Computed values

We ran MACE-MPA-0 (machine-learned potential) on Y2CoIr2Au (C2/m) and found that its heat of formation is -0.6 eV per atom.

When cubic HfTiIr<sub>6</sub> (Fm-3m) is calculated with PBEsol, the heat of formation is -0.8 eV per atom.

We ran HSE06 on orthorhombic Ru<sub>3</sub>Ir<sub>2</sub>PdNi<sub>6</sub> (Pmm2) and found that its heat of formation is 0.3 eV per atom.

We ran PBEsol on orthorhombic CdAl<sub>2</sub>O<sub>4</sub> (cadmium aluminate) (Imma) and found that its heat of formation is -2.3 eV per atom. As measured, CdAl2O4 (phase not stated) has a formation enthalpy of -458.8 kcal/mol (298 K).

We ran PET-OMat-S (machine-learned potential) on trigonal Pd<sub>9</sub>HfPb<sub>2</sub> (P-3m1) and found that its heat of formation is -0.5 eV per atom.

We ran LDA on Cu5Sn (C2/m) (remark: doubtful: it includes the strain energy of another functional's geometry) and found that its heat of formation is 0.1 eV per atom.

When trigonal BaMoV<sub>2</sub>O<sub>8</sub> (P-3m1) is calculated with MS2 (remark: doubtful: it includes the strain energy of another functional's geometry), the heat of formation is -2.4 eV per atom.

We ran PBEsol on monoclinic Pt<sub>4</sub>CoRuCu<sub>8</sub> (P2/m) and found that its heat of formation is 0.0 eV per atom.

When InGa4P2As3 (Imm2) is calculated with r2SCAN, the heat of formation is -0.4 eV per atom.

When Cd2SeTe (P3m1) is calculated with r²SCAN+rVV10, the heat of formation is -0.6 eV per atom.

We ran PET-OMat-S (machine-learned potential) on γ-MoNi<sub>3</sub> and found that its heat of formation is -0.1 eV per atom.

We ran r2SCAN on BaAg2 (P6/mmm) and found that its heat of formation is -0.3 eV per atom.

When tetragonal WAu<sub>4</sub> (I4/m) is calculated with r²SCAN+rVV10, the heat of formation is 0.4 eV per atom.

When rhombohedral In<sub>3</sub>Al<sub>5</sub>PAs<sub>7</sub> (R3m) is calculated with MACE-MPA-0 (machine-learned potential), the heat of formation is -0.4 eV per atom.

We ran HSE06 on tetragonal U<sub>3</sub>Si<sub>2</sub>C<sub>2</sub> (I4/mmm) (remark: doubtful: it relaxed to a cell whose proportions differ from the given one's by over 8%) and found that its heat of formation is -0.5 eV per atom.

When monoclinic Ag<sub>2</sub>Al<sub>2</sub>STe<sub>3</sub> (Pc) (P1 order with 42% unlike pairs) is calculated with LDA (remark: doubtful: it includes the strain energy of another functional's geometry), the heat of formation is -0.4 eV per atom.